DFT results

Hg₃S₂Se (space group Cm, no. 8) by Stillinger-Weber (force field) -> average volume per atom 26.1 Å³/atom
half-Heusler MgAuSn (space group F4̄3m, no. 216), neutral Mg vacancy (VMg), 24 atoms per supercell, pure elements as reference by r2SCAN+rVV10 (remark: doubtful: it includes the strain energy of another functional's geometry) -> defect formation energy 2.06 eV
Al₄In₂Ga₂Te₃Se₅ (space group Pm, no. 6) by r2SCAN+D3(BJ) (remark: doubtful) -> CBM effective mass 0.25 m0
CsAlO2 (space group Fd-3m), neutral Al interstitial, 32-atom cell by mBJ -> M_tot per cell 1 μB, largest single-site spin moment (m_max) 0.115 μB
MgSiN2 (space group P3m1), (11-20) surface, 6.2 Å film by DFT-PBE -> ionization potential (IP) 5.06 eV
double perovskite MgLa₂TiO₆, (010) face, d_slab = 11.3 Å by SevenNet-0 (machine-learned potential) -> surface energy σ 0.96 J/m²
SnGe₂Si₇ (space group P1, no. 1) by DFT-r2SCAN -> average volume per atom 21.9 Å³/atom
TaFeSb (space group I-4m2), neutral Ta vacancy, under -0.5% of biaxial strain in the (001) plane (on the ordered crystal's own axes), 24-atom cell, from the pure elements by DFT-PBEsol -> defect formation energy 3.27 eV